{"formula": "Cu2Al2SeS3", "sg": "C2", "case": "Mg on Al's site, in the growth that favours it most", "xc": "r²SCAN with HSE06 band edges", "formation energy in the 0 charge state with the Fermi level at the valence band maximum [eV]": 1.35, "formation energy in the -1 charge state with the Fermi level at the valence band maximum [eV]": 1.44}
{"formula": "Ti2Rh2SbAs", "sg": "Pm", "case": "Te_As defect, Wyckoff site 1b, x = 0.62, y = 0.5, z = 0.37, growth conditions minimizing the defect formation energy", "xc": "r²SCAN with HSE06 band edges", "formation energy in the +1 charge state with the Fermi level at the valence band maximum [eV]": -0.74, "formation energy in the 0 charge state with the Fermi level at the valence band maximum [eV]": 0.74}